DFT results

We ran SevenNet-l3i5 (machine-learned potential) on TaSi2C3 (space group #119) and found that its GH is 25.69 GPa, its isotropic Young's modulus in the Voigt–Reuss–Hill (VRH) scheme is 73.41 GPa, its elastic stiffness coefficient c11 is 328.3 GPa, its elastic stiffness coefficient c12 is 53.34 GPa, its elastic stiffness coefficient c13 is 130.0 GPa and its elastic stiffness coefficient c33 is 255.2 GPa.

When intermetallic TaPd2 (space group #71) is calculated with PET-OMAD-S (machine-learned potential), the formation energy from the elements is -0.5 eV atom⁻¹.

We ran r²SCAN on Al2Se2Te (space group #109) (pressure: 8 GPa) and found that its V/N is 24 Å3/atom.

When AgIn2AsTe2 (space group #119) is calculated with HSE, the calculated energy band gap is 0.5 eV.

When BaLaNO (space group #160) (+1% isotropic strain within the (10-10) plane) is calculated with HSE, the lowest q = 0 optical phonon frequency ν_opt (minus sign if imaginary) is 53.59 cm⁻¹.

When VCdI4 (vanadium cadmium iodide) (space group #12) is calculated with PBEsol+SOC, the magnetic moment is 0.5 Bohr magnetons per atom.

We ran r2SCAN+SOC on intermetallic LuZnGa2 (space group #123) and found that its mean density of states in a window of roughly ±0.2 eV centred on EF is 0.244 states/eV per atom and its Fermi velocity averaged over the Fermi surface is 9.930 10⁵ m/s.

We ran r²SCAN on BeSiBi2 (space group #122) and found that its formation energy from the elements is 0.3 eV atom⁻¹.

We ran optB88-vdW on HfAg2 (space group P4/nmm) and found that its V/N is 19 Å3/atom.

We ran r²SCAN on Cs2NbF4 (cesium niobium fluoride) (space group #139) and found that its V/N is 20 Å3/atom.

We ran GGA-PBEsol on SrZnO2 (strontium zinc oxide) (space group #166) and found that its bulk elastic modulus is 65 GPa.

When intermetallic SrAu3 (space group #166) is calculated with PET-OMat-S (machine-learned potential), the elastic stiffness coefficient c44 is 14.86 GPa, the polycrystalline Poisson's ratio ν (Hill average) is 0.371, the vL (polycrystal) is 2.595 km/s, the transverse elastic wave velocity in the polycrystal is 1.176 km/s and the Debye temperature (elastic) is 135.5 K.